{"compound": "gaseous SbH2(iPr)", "system": "name: dihydrido(isopropyl)antimony", "method": "binary-encounter-Bethe (BEB) theory on Hartree-Fock orbitals with an ωB97M-V threshold", "remark": "not checked against measurements", "electron collisional ionisation rate coefficient in a Maxwellian plasma with kT_e = 2 eV [m³/s]": 5.3e-16, "electron collisional ionisation rate coefficient in a Maxwellian plasma with kT_e = 3 eV [m³/s]": 3.7e-15, "electron collisional ionisation rate coefficient in a Maxwellian plasma with kT_e = 5 eV [m³/s]": 2.2e-14, "electron collisional ionisation rate coefficient in a Maxwellian plasma with kT_e = 10 eV [m³/s]": 1e-13}
{"compound": "gaseous Zn(CH2tBu)Cl", "system": "name: chloro(neopentyl)zinc", "method": "binary-encounter-Bethe (BEB) theory on Hartree-Fock orbitals with an ωB97M-V threshold", "remark": "not checked against measurements", "electron collisional ionisation rate coefficient in a Maxwellian plasma with kT_e = 2 eV [m³/s]": 3e-16, "electron collisional ionisation rate coefficient in a Maxwellian plasma with kT_e = 3 eV [m³/s]": 2.9e-15, "electron collisional ionisation rate coefficient in a Maxwellian plasma with kT_e = 5 eV [m³/s]": 2.1e-14, "electron collisional ionisation rate coefficient in a Maxwellian plasma with kT_e = 10 eV [m³/s]": 1.2e-13}
{"compound": "gaseous SiF2(OH)2", "system": "name: difluorodihydroxysilane", "method": "binary-encounter-Bethe (BEB) theory on Hartree-Fock orbitals with an ωB97M-V threshold", "remark": "not checked against measurements", "electron collisional ionisation rate coefficient in a Maxwellian plasma with kT_e = 2 eV [m³/s]": 2e-17, "electron collisional ionisation rate coefficient in a Maxwellian plasma with kT_e = 3 eV [m³/s]": 3.1e-16, "electron collisional ionisation rate coefficient in a Maxwellian plasma with kT_e = 5 eV [m³/s]": 3.6e-15, "electron collisional ionisation rate coefficient in a Maxwellian plasma with kT_e = 10 eV [m³/s]": 2.9e-14}
{"compound": "gaseous GeH3Ph", "system": "name: phenylgermane", "method": "binary-encounter-Bethe (BEB) theory on Hartree-Fock orbitals with an ωB97M-V threshold", "remark": "not checked against measurements", "electron collisional ionisation rate coefficient in a Maxwellian plasma with kT_e = 2 eV [m³/s]": 5.6e-16, "electron collisional ionisation rate coefficient in a Maxwellian plasma with kT_e = 3 eV [m³/s]": 4.1e-15, "electron collisional ionisation rate coefficient in a Maxwellian plasma with kT_e = 5 eV [m³/s]": 2.5e-14, "electron collisional ionisation rate coefficient in a Maxwellian plasma with kT_e = 10 eV [m³/s]": 1.2e-13}
{"compound": "gaseous C2F3", "system": "name: trifluorovinyl radical", "method": "binary-encounter-Bethe (BEB) theory on Hartree-Fock orbitals with an ωB97M-V threshold", "remark": "not checked against measurements", "electron collisional ionisation rate coefficient in a Maxwellian plasma with kT_e = 2 eV [m³/s]": 4.9e-17, "electron collisional ionisation rate coefficient in a Maxwellian plasma with kT_e = 3 eV [m³/s]": 4.5e-16, "electron collisional ionisation rate coefficient in a Maxwellian plasma with kT_e = 5 eV [m³/s]": 3.5e-15, "electron collisional ionisation rate coefficient in a Maxwellian plasma with kT_e = 10 eV [m³/s]": 2.4e-14}
{"compound": "gaseous ReO2(NMe2)", "system": "name: (dimethylamido)dioxorhenium", "method": "binary-encounter-Bethe (BEB) theory on Hartree-Fock orbitals with an ωB97M-V threshold", "remark": "not checked against measurements; Hartree-Fock's electronic state may differ from DFT's", "electron collisional ionisation rate coefficient in a Maxwellian plasma with kT_e = 2 eV [m³/s]": 3.4e-16, "electron collisional ionisation rate coefficient in a Maxwellian plasma with kT_e = 3 eV [m³/s]": 2.4e-15, "electron collisional ionisation rate coefficient in a Maxwellian plasma with kT_e = 5 eV [m³/s]": 1.6e-14, "electron collisional ionisation rate coefficient in a Maxwellian plasma with kT_e = 10 eV [m³/s]": 8.5e-14}
{"compound": "gaseous SnH3Cl", "system": "name: chlorotrihydridotin", "method": "binary-encounter-Bethe (BEB) theory on Hartree-Fock orbitals with an ωB97M-V threshold", "remark": "not checked against measurements", "electron collisional ionisation rate coefficient in a Maxwellian plasma with kT_e = 2 eV [m³/s]": 1.9e-16, "electron collisional ionisation rate coefficient in a Maxwellian plasma with kT_e = 3 eV [m³/s]": 1.8e-15, "electron collisional ionisation rate coefficient in a Maxwellian plasma with kT_e = 5 eV [m³/s]": 1.3e-14, "electron collisional ionisation rate coefficient in a Maxwellian plasma with kT_e = 10 eV [m³/s]": 6.5e-14}
{"compound": "gaseous TaF5(NHMe2)", "system": "name: (dimethylamine)pentafluorotantalum", "method": "binary-encounter-Bethe (BEB) theory on Hartree-Fock orbitals with an ωB97M-V threshold", "remark": "not checked against measurements; Hartree-Fock's electronic state may differ from DFT's", "electron collisional ionisation rate coefficient in a Maxwellian plasma with kT_e = 2 eV [m³/s]": 4.9e-17, "electron collisional ionisation rate coefficient in a Maxwellian plasma with kT_e = 3 eV [m³/s]": 7e-16, "electron collisional ionisation rate coefficient in a Maxwellian plasma with kT_e = 5 eV [m³/s]": 7.6e-15, "electron collisional ionisation rate coefficient in a Maxwellian plasma with kT_e = 10 eV [m³/s]": 6.1e-14}
{"compound": "gaseous i-C4H10", "system": "name: isobutane", "method": "binary-encounter-Bethe (BEB) theory on Hartree-Fock orbitals with an ωB97M-V threshold", "remark": "not checked against measurements", "electron collisional ionisation rate coefficient in a Maxwellian plasma with kT_e = 2 eV [m³/s]": 1.2e-16, "electron collisional ionisation rate coefficient in a Maxwellian plasma with kT_e = 3 eV [m³/s]": 1.4e-15, "electron collisional ionisation rate coefficient in a Maxwellian plasma with kT_e = 5 eV [m³/s]": 1.1e-14, "electron collisional ionisation rate coefficient in a Maxwellian plasma with kT_e = 10 eV [m³/s]": 6.9e-14}
{"compound": "gaseous SeCl(NMe2)", "system": "name: chloro(dimethylamido)selenium", "method": "binary-encounter-Bethe (BEB) theory on Hartree-Fock orbitals with an ωB97M-V threshold", "remark": "not checked against measurements", "electron collisional ionisation rate coefficient in a Maxwellian plasma with kT_e = 2 eV [m³/s]": 4.8e-16, "electron collisional ionisation rate coefficient in a Maxwellian plasma with kT_e = 3 eV [m³/s]": 3.5e-15, "electron collisional ionisation rate coefficient in a Maxwellian plasma with kT_e = 5 eV [m³/s]": 2.1e-14, "electron collisional ionisation rate coefficient in a Maxwellian plasma with kT_e = 10 eV [m³/s]": 1e-13}
{"compound": "gaseous B(vinyl)3", "system": "name: trivinylborane", "method": "binary-encounter-Bethe (BEB) theory on Hartree-Fock orbitals with an ωB97M-V threshold", "remark": "not checked against measurements", "electron collisional ionisation rate coefficient in a Maxwellian plasma with kT_e = 2 eV [m³/s]": 4.3e-16, "electron collisional ionisation rate coefficient in a Maxwellian plasma with kT_e = 3 eV [m³/s]": 3.4e-15, "electron collisional ionisation rate coefficient in a Maxwellian plasma with kT_e = 5 eV [m³/s]": 2.2e-14, "electron collisional ionisation rate coefficient in a Maxwellian plasma with kT_e = 10 eV [m³/s]": 1.1e-13}
{"compound": "gaseous n-C6H14", "system": "name: hexane", "method": "binary-encounter-Bethe (BEB) theory on Hartree-Fock orbitals with an ωB97M-V threshold", "remark": "not checked against measurements", "electron collisional ionisation rate coefficient in a Maxwellian plasma with kT_e = 2 eV [m³/s]": 1.9e-16, "electron collisional ionisation rate coefficient in a Maxwellian plasma with kT_e = 3 eV [m³/s]": 2.1e-15, "electron collisional ionisation rate coefficient in a Maxwellian plasma with kT_e = 5 eV [m³/s]": 1.7e-14, "electron collisional ionisation rate coefficient in a Maxwellian plasma with kT_e = 10 eV [m³/s]": 1e-13}
{"compound": "gaseous CF3CN", "system": "name: trifluoroacetonitrile", "method": "binary-encounter-Bethe (BEB) theory on Hartree-Fock orbitals with an ωB97M-V threshold", "remark": "not checked against measurements", "electron collisional ionisation rate coefficient in a Maxwellian plasma with kT_e = 2 eV [m³/s]": 1.8e-17, "electron collisional ionisation rate coefficient in a Maxwellian plasma with kT_e = 3 eV [m³/s]": 2.8e-16, "electron collisional ionisation rate coefficient in a Maxwellian plasma with kT_e = 5 eV [m³/s]": 3.2e-15, "electron collisional ionisation rate coefficient in a Maxwellian plasma with kT_e = 10 eV [m³/s]": 2.6e-14}
{"compound": "gaseous RuMe4", "system": "name: tetramethylruthenium", "method": "binary-encounter-Bethe (BEB) theory on Hartree-Fock orbitals with an ωB97M-V threshold", "remark": "not checked against measurements; Hartree-Fock's electronic state may differ from DFT's; may be too high, from the shift of the highest orbital", "electron collisional ionisation rate coefficient in a Maxwellian plasma with kT_e = 2 eV [m³/s]": 1.5e-15, "electron collisional ionisation rate coefficient in a Maxwellian plasma with kT_e = 3 eV [m³/s]": 8e-15, "electron collisional ionisation rate coefficient in a Maxwellian plasma with kT_e = 5 eV [m³/s]": 3.8e-14, "electron collisional ionisation rate coefficient in a Maxwellian plasma with kT_e = 10 eV [m³/s]": 1.6e-13}
{"compound": "gaseous Rh(OH)2", "system": "name: dihydroxorhodium", "method": "binary-encounter-Bethe (BEB) theory on Hartree-Fock orbitals with an ωB97M-V threshold", "remark": "not checked against measurements; Hartree-Fock's electronic state may differ from DFT's", "electron collisional ionisation rate coefficient in a Maxwellian plasma with kT_e = 2 eV [m³/s]": 1.4e-16, "electron collisional ionisation rate coefficient in a Maxwellian plasma with kT_e = 3 eV [m³/s]": 1.2e-15, "electron collisional ionisation rate coefficient in a Maxwellian plasma with kT_e = 5 eV [m³/s]": 8.8e-15, "electron collisional ionisation rate coefficient in a Maxwellian plasma with kT_e = 10 eV [m³/s]": 5e-14}
{"compound": "gaseous AsOCl2", "system": "name: dichlorooxoarsenic", "method": "binary-encounter-Bethe (BEB) theory on Hartree-Fock orbitals with an ωB97M-V threshold", "remark": "not checked against measurements; its ionization threshold is unsure", "electron collisional ionisation rate coefficient in a Maxwellian plasma with kT_e = 2 eV [m³/s]": 1.3e-16, "electron collisional ionisation rate coefficient in a Maxwellian plasma with kT_e = 3 eV [m³/s]": 1.4e-15, "electron collisional ionisation rate coefficient in a Maxwellian plasma with kT_e = 5 eV [m³/s]": 1.1e-14, "electron collisional ionisation rate coefficient in a Maxwellian plasma with kT_e = 10 eV [m³/s]": 6.3e-14}
{"compound": "gaseous TeH(SMe)", "system": "name: hydrido(methanethiolato)tellurium", "method": "binary-encounter-Bethe (BEB) theory on Hartree-Fock orbitals with an ωB97M-V threshold", "remark": "not checked against measurements", "electron collisional ionisation rate coefficient in a Maxwellian plasma with kT_e = 2 eV [m³/s]": 7.3e-16, "electron collisional ionisation rate coefficient in a Maxwellian plasma with kT_e = 3 eV [m³/s]": 4.7e-15, "electron collisional ionisation rate coefficient in a Maxwellian plasma with kT_e = 5 eV [m³/s]": 2.5e-14, "electron collisional ionisation rate coefficient in a Maxwellian plasma with kT_e = 10 eV [m³/s]": 1.1e-13}
{"compound": "gaseous SnCl3(NCO)", "system": "name: trichloro(isocyanato)tin", "method": "binary-encounter-Bethe (BEB) theory on Hartree-Fock orbitals with an ωB97M-V threshold", "remark": "not checked against measurements", "electron collisional ionisation rate coefficient in a Maxwellian plasma with kT_e = 2 eV [m³/s]": 1.4e-16, "electron collisional ionisation rate coefficient in a Maxwellian plasma with kT_e = 3 eV [m³/s]": 1.7e-15, "electron collisional ionisation rate coefficient in a Maxwellian plasma with kT_e = 5 eV [m³/s]": 1.5e-14, "electron collisional ionisation rate coefficient in a Maxwellian plasma with kT_e = 10 eV [m³/s]": 9.2e-14}
{"compound": "gaseous P(iPr)Cl2", "system": "name: dichloro(isopropyl)phosphine", "method": "binary-encounter-Bethe (BEB) theory on Hartree-Fock orbitals with an ωB97M-V threshold", "remark": "not checked against measurements", "electron collisional ionisation rate coefficient in a Maxwellian plasma with kT_e = 2 eV [m³/s]": 3.4e-16, "electron collisional ionisation rate coefficient in a Maxwellian plasma with kT_e = 3 eV [m³/s]": 3e-15, "electron collisional ionisation rate coefficient in a Maxwellian plasma with kT_e = 5 eV [m³/s]": 2.1e-14, "electron collisional ionisation rate coefficient in a Maxwellian plasma with kT_e = 10 eV [m³/s]": 1.1e-13}
{"compound": "gaseous SiCl2(OiPr)", "system": "name: dichloro(isopropoxo)silicon", "method": "binary-encounter-Bethe (BEB) theory on Hartree-Fock orbitals with an ωB97M-V threshold", "remark": "not checked against measurements", "electron collisional ionisation rate coefficient in a Maxwellian plasma with kT_e = 2 eV [m³/s]": 3.4e-16, "electron collisional ionisation rate coefficient in a Maxwellian plasma with kT_e = 3 eV [m³/s]": 2.8e-15, "electron collisional ionisation rate coefficient in a Maxwellian plasma with kT_e = 5 eV [m³/s]": 2e-14, "electron collisional ionisation rate coefficient in a Maxwellian plasma with kT_e = 10 eV [m³/s]": 1.1e-13}
{"compound": "gaseous Ir(C2H4)", "system": "name: (ethylene)iridium", "method": "binary-encounter-Bethe (BEB) theory on Hartree-Fock orbitals with an ωB97M-V threshold", "remark": "not checked against measurements; Hartree-Fock's electronic state may differ from DFT's", "electron collisional ionisation rate coefficient in a Maxwellian plasma with kT_e = 2 eV [m³/s]": 7.2e-16, "electron collisional ionisation rate coefficient in a Maxwellian plasma with kT_e = 3 eV [m³/s]": 4.3e-15, "electron collisional ionisation rate coefficient in a Maxwellian plasma with kT_e = 5 eV [m³/s]": 2.2e-14, "electron collisional ionisation rate coefficient in a Maxwellian plasma with kT_e = 10 eV [m³/s]": 9.7e-14}
{"compound": "gaseous C5Me5", "system": "name: pentamethylcyclopentadienyl radical", "method": "binary-encounter-Bethe (BEB) theory on Hartree-Fock orbitals with an ωB97M-V threshold", "remark": "not checked against measurements", "electron collisional ionisation rate coefficient in a Maxwellian plasma with kT_e = 2 eV [m³/s]": 1e-15, "electron collisional ionisation rate coefficient in a Maxwellian plasma with kT_e = 3 eV [m³/s]": 5.9e-15, "electron collisional ionisation rate coefficient in a Maxwellian plasma with kT_e = 5 eV [m³/s]": 3.3e-14, "electron collisional ionisation rate coefficient in a Maxwellian plasma with kT_e = 10 eV [m³/s]": 1.6e-13}
{"compound": "gaseous CNMe", "system": "name: methyl isocyanide", "method": "binary-encounter-Bethe (BEB) theory on Hartree-Fock orbitals with an ωB97M-V threshold", "remark": "not checked against measurements", "electron collisional ionisation rate coefficient in a Maxwellian plasma with kT_e = 2 eV [m³/s]": 7.2e-17, "electron collisional ionisation rate coefficient in a Maxwellian plasma with kT_e = 3 eV [m³/s]": 7.6e-16, "electron collisional ionisation rate coefficient in a Maxwellian plasma with kT_e = 5 eV [m³/s]": 6e-15, "electron collisional ionisation rate coefficient in a Maxwellian plasma with kT_e = 10 eV [m³/s]": 3.6e-14}
{"compound": "gaseous In(allyl)", "system": "name: (allyl)indium", "method": "binary-encounter-Bethe (BEB) theory on Hartree-Fock orbitals with an ωB97M-V threshold", "remark": "not checked against measurements; a structure keeps a stray imaginary mode", "electron collisional ionisation rate coefficient in a Maxwellian plasma with kT_e = 2 eV [m³/s]": 1.2e-15, "electron collisional ionisation rate coefficient in a Maxwellian plasma with kT_e = 3 eV [m³/s]": 6.2e-15, "electron collisional ionisation rate coefficient in a Maxwellian plasma with kT_e = 5 eV [m³/s]": 2.7e-14, "electron collisional ionisation rate coefficient in a Maxwellian plasma with kT_e = 10 eV [m³/s]": 1.1e-13}
{"compound": "gaseous AlCl(OMe)", "system": "name: chloro(methoxo)aluminium", "method": "binary-encounter-Bethe (BEB) theory on Hartree-Fock orbitals with an ωB97M-V threshold", "remark": "not checked against measurements", "electron collisional ionisation rate coefficient in a Maxwellian plasma with kT_e = 2 eV [m³/s]": 3.4e-16, "electron collisional ionisation rate coefficient in a Maxwellian plasma with kT_e = 3 eV [m³/s]": 2.4e-15, "electron collisional ionisation rate coefficient in a Maxwellian plasma with kT_e = 5 eV [m³/s]": 1.4e-14, "electron collisional ionisation rate coefficient in a Maxwellian plasma with kT_e = 10 eV [m³/s]": 7.2e-14}
{"compound": "gaseous As(NH2)", "system": "name: amidoarsenic", "method": "binary-encounter-Bethe (BEB) theory on Hartree-Fock orbitals with an ωB97M-V threshold", "remark": "not checked against measurements; a ground state's spin is unsure", "electron collisional ionisation rate coefficient in a Maxwellian plasma with kT_e = 2 eV [m³/s]": 5.1e-16, "electron collisional ionisation rate coefficient in a Maxwellian plasma with kT_e = 3 eV [m³/s]": 2.9e-15, "electron collisional ionisation rate coefficient in a Maxwellian plasma with kT_e = 5 eV [m³/s]": 1.4e-14, "electron collisional ionisation rate coefficient in a Maxwellian plasma with kT_e = 10 eV [m³/s]": 5.8e-14}
{"compound": "gaseous Ag(Me-amd)", "system": "name: (N,N'-dimethylacetamidinato)silver", "method": "binary-encounter-Bethe (BEB) theory on Hartree-Fock orbitals with an ωB97M-V threshold", "remark": "not checked against measurements; Hartree-Fock's electronic state may differ from DFT's", "electron collisional ionisation rate coefficient in a Maxwellian plasma with kT_e = 2 eV [m³/s]": 1.2e-15, "electron collisional ionisation rate coefficient in a Maxwellian plasma with kT_e = 3 eV [m³/s]": 6.2e-15, "electron collisional ionisation rate coefficient in a Maxwellian plasma with kT_e = 5 eV [m³/s]": 3.1e-14, "electron collisional ionisation rate coefficient in a Maxwellian plasma with kT_e = 10 eV [m³/s]": 1.5e-13}
{"compound": "gaseous AlCpCl", "system": "name: chloro(cyclopentadienyl)aluminium", "method": "binary-encounter-Bethe (BEB) theory on Hartree-Fock orbitals with an ωB97M-V threshold", "remark": "not checked against measurements", "electron collisional ionisation rate coefficient in a Maxwellian plasma with kT_e = 2 eV [m³/s]": 1e-15, "electron collisional ionisation rate coefficient in a Maxwellian plasma with kT_e = 3 eV [m³/s]": 5.8e-15, "electron collisional ionisation rate coefficient in a Maxwellian plasma with kT_e = 5 eV [m³/s]": 2.9e-14, "electron collisional ionisation rate coefficient in a Maxwellian plasma with kT_e = 10 eV [m³/s]": 1.3e-13}
{"compound": "gaseous IF7", "system": "name: iodine heptafluoride", "method": "binary-encounter-Bethe (BEB) theory on Hartree-Fock orbitals with an ωB97M-V threshold", "remark": "not checked against measurements", "electron collisional ionisation rate coefficient in a Maxwellian plasma with kT_e = 2 eV [m³/s]": 7e-18, "electron collisional ionisation rate coefficient in a Maxwellian plasma with kT_e = 3 eV [m³/s]": 1.6e-16, "electron collisional ionisation rate coefficient in a Maxwellian plasma with kT_e = 5 eV [m³/s]": 2.6e-15, "electron collisional ionisation rate coefficient in a Maxwellian plasma with kT_e = 10 eV [m³/s]": 2.8e-14}
{"compound": "gaseous Mg(NHMe)2", "system": "name: bis(methylamido)magnesium", "method": "binary-encounter-Bethe (BEB) theory on Hartree-Fock orbitals with an ωB97M-V threshold", "remark": "not checked against measurements", "electron collisional ionisation rate coefficient in a Maxwellian plasma with kT_e = 2 eV [m³/s]": 8.9e-16, "electron collisional ionisation rate coefficient in a Maxwellian plasma with kT_e = 3 eV [m³/s]": 5.1e-15, "electron collisional ionisation rate coefficient in a Maxwellian plasma with kT_e = 5 eV [m³/s]": 2.5e-14, "electron collisional ionisation rate coefficient in a Maxwellian plasma with kT_e = 10 eV [m³/s]": 1.1e-13}
{"compound": "gaseous IrCp(CO)(OH2)", "system": "name: aqua(carbonyl)(cyclopentadienyl)iridium", "method": "binary-encounter-Bethe (BEB) theory on Hartree-Fock orbitals with an ωB97M-V threshold", "remark": "not checked against measurements; Hartree-Fock's electronic state may differ from DFT's", "electron collisional ionisation rate coefficient in a Maxwellian plasma with kT_e = 2 eV [m³/s]": 1.7e-15, "electron collisional ionisation rate coefficient in a Maxwellian plasma with kT_e = 3 eV [m³/s]": 8.4e-15, "electron collisional ionisation rate coefficient in a Maxwellian plasma with kT_e = 5 eV [m³/s]": 3.9e-14, "electron collisional ionisation rate coefficient in a Maxwellian plasma with kT_e = 10 eV [m³/s]": 1.7e-13}
{"compound": "gaseous CH2", "system": "name: methylene", "method": "binary-encounter-Bethe (BEB) theory on Hartree-Fock orbitals with an ωB97M-V threshold", "remark": "not checked against measurements", "electron collisional ionisation rate coefficient in a Maxwellian plasma with kT_e = 2 eV [m³/s]": 6.3e-17, "electron collisional ionisation rate coefficient in a Maxwellian plasma with kT_e = 3 eV [m³/s]": 5.3e-16, "electron collisional ionisation rate coefficient in a Maxwellian plasma with kT_e = 5 eV [m³/s]": 3.5e-15, "electron collisional ionisation rate coefficient in a Maxwellian plasma with kT_e = 10 eV [m³/s]": 1.9e-14}